First-principles data

formula	case	method	⁶⁹Ga quadrupole coupling constant [MHz]	quadrupole asymmetry parameter	∫(ρ↑ − ρ↓) dV over the atom's Voronoi cell [electrons]
wurtzite GaN	Na_Ga defect, charge +1, spin 3/2, about C3v symmetry, nucleus: Ga with 4 N at 1.94 to 2.01 Å, 4.95 Å from the atom with the most spin	HSE06	15.2	0.00	0.000